Crystal, Space group, Case, Method, Remark, Calculated band-gap energy [eV]
NiFeSe2, "P-4m2, no. 115", -, DFT-LDA, not the ground state, 0.00
NbCoSi, "F-43m, no. 216", "+4.5% [111] uniaxial strain, lateral dimensions fixed", HSE, -, 1.53
AgGePSe, "R3m, no. 160", -, HSE, -, 0.00
BaPbS2, "Pm, no. 6", lattice fixed to that of BaSnS2, AM05, -, 1.29